Compound, Case, Method, Remark, Result
splitting of CHCCHCHCC* into co-products CCHCHCC* and CH* on the (10-11) face of ruthenium, -, harmonic transition-state theory on r2SCAN+rVV10//rev-vdW-DF2, the same calculation in rev-vdW-DF2 missed its lab check on barriers, "log10 of the forward rate constant in s⁻¹ (200 °C) 3.3; log10 of the forward rate constant in s⁻¹ (300 °C) 5.1; log10 of the forward rate constant in s⁻¹ (400 °C) 6.5; log10 of the backward rate constant in s⁻¹ (300 °C, per site at unit coverages) -1.0"
PH2* dissociation to PH* + H* at the (111) surface of iridium, -, harmonic transition-state theory on RPBE//rev-vdW-DF2, -, "log10 of the forward rate constant in s⁻¹ (200 °C) 10.2; log10 of the forward rate constant in s⁻¹ (300 °C) 10.7; log10 of the forward rate constant in s⁻¹ (400 °C) 11.0; log10 of the backward rate constant in s⁻¹ (300 °C, per site at unit coverages) 5.5"
dissociation of SiIOCH(CH2N(CH3)2)(CH3)* into dmap* and SiI* on the Si-terminated NiSi2(111) surface, dmap: 1-dimethylamino-2-propoxide, harmonic transition-state theory on optB88-vdW//rev-vdW-DF2, the same calculation in rev-vdW-DF2 missed its lab check on barriers, "log10 of the forward rate constant in s⁻¹ (200 °C) 9.8; log10 of the forward rate constant in s⁻¹ (300 °C) 10.3; log10 of the forward rate constant in s⁻¹ (400 °C) 10.7; log10 of the backward rate constant in s⁻¹ (300 °C, per site at unit coverages) 7.3"
*CHNCH → *HCN + *CH on the Si-terminated (112) facet of tetragonal-phase MoSi2, -, harmonic transition-state theory on RPBE//rev-vdW-DF2, the surface itself rearranges, "log10 of the forward rate constant in s⁻¹ (200 °C) 0.8; log10 of the forward rate constant in s⁻¹ (300 °C) 2.9; log10 of the forward rate constant in s⁻¹ (400 °C) 4.4; log10 of the backward rate constant in s⁻¹ (300 °C, per site at unit coverages) -4.7"
surface reaction Rh(CH2CHCH2)(CO)2* → Rh(CH2CCH2)(CO)2* + H* on the Si-terminated MnP-type RhSi(011) surface (axes b < a < c), -, harmonic transition-state theory on r2SCAN+rVV10//rev-vdW-DF2, "the same calculation in rev-vdW-DF2 missed its lab check on barriers; the barrier may be too low, as DFT didn't follow the whole path", "log10 of the forward rate constant in s⁻¹ (200 °C) -5.7; log10 of the forward rate constant in s⁻¹ (300 °C) -2.3; log10 of the forward rate constant in s⁻¹ (400 °C) 0.2; log10 of the backward rate constant in s⁻¹ (300 °C, per site at unit coverages) -4.9; log10 of the reaction probability per collision from the gas (300 °C) 0.0"
adsorbed-state conversion of Ti(NH)I into Ti(HI)N on (100)-oriented TiN with nitrogen/titanium surface termination, -, harmonic transition-state theory on optB88-vdW//rev-vdW-DF2, the same calculation in rev-vdW-DF2 missed its lab check on barriers, log10 of the forward rate constant in s⁻¹ (200 °C) -17.9; log10 of the forward rate constant in s⁻¹ (300 °C) -12.4; log10 of the forward rate constant in s⁻¹ (400 °C) -8.6; log10 of the backward rate constant in s⁻¹ (300 °C) 10.5
bond cleavage in SiHOCH3* to yield CH3O* and SiH* on the Si-terminated HfSi(210) slab (bulk cell with b < c < a), -, harmonic transition-state theory on rev-vdW-DF2, this method missed its lab check on barriers, "log10 of the forward rate constant in s⁻¹ (200 °C) 9.2; log10 of the forward rate constant in s⁻¹ (300 °C) 9.9; log10 of the forward rate constant in s⁻¹ (400 °C) 10.5; log10 of the backward rate constant in s⁻¹ (300 °C, per site at unit coverages) 9.7"
the reaction chain-C6* → 2 CCC* on Si-terminated PtSi(011) (axes b < a < c), chain-C6: a chain of bare carbon atoms, harmonic transition-state theory on rev-vdW-DF2, this method missed its lab check on barriers, log10 of the forward rate constant in s⁻¹ (200 °C) -7.6; log10 of the forward rate constant in s⁻¹ (300 °C) -4.3; log10 of the forward rate constant in s⁻¹ (400 °C) -1.9
reaction RuI* → Ru* + I* on Ru/Si-terminated CsCl-type RuSi(110), -, harmonic transition-state theory on r2SCAN+rVV10//rev-vdW-DF2, the same calculation in rev-vdW-DF2 missed its lab check on barriers, "log10 of the forward rate constant in s⁻¹ (200 °C) 6.8; log10 of the forward rate constant in s⁻¹ (300 °C) 7.8; log10 of the forward rate constant in s⁻¹ (400 °C) 8.5; log10 of the backward rate constant in s⁻¹ (300 °C, per site at unit coverages) 10.7"
the reaction Al(CH3CH(CH3)O)* → Al* + CH3CH(CH3)O* on Al-terminated Al3Ti(110), -, harmonic transition-state theory on rev-vdW-DF2, this method missed its lab check on barriers, "log10 of the forward rate constant in s⁻¹ (200 °C) 6.8; log10 of the forward rate constant in s⁻¹ (300 °C) 7.7; log10 of the forward rate constant in s⁻¹ (400 °C) 8.3; log10 of the backward rate constant in s⁻¹ (300 °C, per site at unit coverages) 7.6"
dissociation of adsorbed CH3NH into adsorbed CH2NH and H on the Hf/N-terminated HfN(100) surface, -, harmonic transition-state theory on r2SCAN+rVV10//rev-vdW-DF2, the same calculation in rev-vdW-DF2 missed its lab check on barriers; the program warned about an electronic state, "log10 of the forward rate constant in s⁻¹ (200 °C) 4.7; log10 of the forward rate constant in s⁻¹ (300 °C) 6.2; log10 of the forward rate constant in s⁻¹ (400 °C) 7.2; log10 of the backward rate constant in s⁻¹ (300 °C, per site at unit coverages) 3.6"
H abstraction from SiHN(C(CH3)(NCH(CH3)2))(CH(CH3)2)* by the Ni-terminated δ-Ni2Si(100) surface (axes b < a < c) to form SiN(C(CH3)(NCH(CH3)2))(CH(CH3)2)* + H*, -, harmonic transition-state theory on optB88-vdW//rev-vdW-DF2, the same calculation in rev-vdW-DF2 missed its lab check on barriers; the surface itself rearranges, "log10 of the forward rate constant in s⁻¹ (200 °C) 13.0; log10 of the forward rate constant in s⁻¹ (300 °C) 13.1; log10 of the forward rate constant in s⁻¹ (400 °C) 13.1; log10 of the backward rate constant in s⁻¹ (300 °C, per site at unit coverages) 10.6"